DFT results

PBEsol predicts that MoRu7 [Fmm2] has an elastic Debye temperature of 568.4 K.
r²SCAN+D3(BJ) gives Sn2SrGe2 [No. 164] a density of states within about 0.2 eV of the Fermi level of 0.227 states/eV per atom.
r2SCAN gives Hg6S5Se [No. 157] an energy of formation of -0.23 eV per atom.
PET-OMAD-S (machine-learned potential) gives NbTa2VC2 [Pm] a volume of 12.9 Å³ per atom.